CaBiI [P4/nmm, No. 129] by r²SCAN -> plasma energy (minimum over polarisation directions) 0.45 eV, flat-surface absorptance averaged over the solar spectrum 43 %, localized surface plasmon resonance quality factor −ε$_{1}$/ε$_{2}$ at 633 nm 0.21, R at 633 nm 65 %, visible light transmittance of a film 10 nm thick 80 %, polarization contrast in reflectance at 633 nm 57 points
LaIrS$_{3}$ [Cmcm, No. 63] by r²SCAN -> mean sound velocity (Debye average) 3.08 km s⁻¹, max. P-wave velocity V$_{P}$ over all directions 5.75 km s⁻¹, slowest speed of sound in any crystal direction 2.36 km s⁻¹, polycrystalline acoustic impedance 37.4 MRayl, minimum lattice thermal conductivity at 300 K (Cahill model) 0.75 W/(m K)
Sc$_{3}$ZnC$_{4}$ [Immm, No. 71] by GGA-PBE -> E$_{form}$ -0.34 eV per atom
Ba$_{2}$HgGe$_{2}$ [Cmmm, No. 65] by r²SCAN -> magnetic moment 0.00 μB/atom
(HF)3(NF3) [R-3] by BSE on r2SCAN -> N K-edge XLD 16.366 Mb, BSE depth of the lowest-energy N K-edge XAS peak below the CBM 9.5 eV
LiCaBr$_{3}$ [Imm2, No. 44] by r²SCAN -> volume 28.8 Å^3/atom
CsSiI3 [Pm-3m] by r2SCAN+rVV10 -> E$_{form}$ -0.79 eV per atom
KSbO$_{3}$ [R$\bar{3}$, No. 148], temperature: 300 by Boltzmann equation in PET-MAD, on a structure that the potential relaxed and DFT didn't -> average lattice thermal conductivity at 300 K from the Boltzmann transport equation with a machine-learned potential 6.26 W/(m K), κ$_{L}$ along the highest-κ$_{L}$ direction (BTE, MLIP, 300 K) 7.90 W/(m K), lowest directional lattice thermal conductivity at 300 K from the Boltzmann transport equation with a machine-learning interatomic potential 2.98 W/(m K), anisotropy factor κ$_{lat}$(max)/κ$_{lat}$(min) at T = 300 K from the BTE with MLIP force constants 2.65, orientation-averaged phonon thermal conductivity at 300 K excluding phonon-isotope scattering (BTE with MLIP force constants) 6.30 W/(m K), MLIP-BTE average phonon linewidth normalized by frequency at 300 K 1.7 %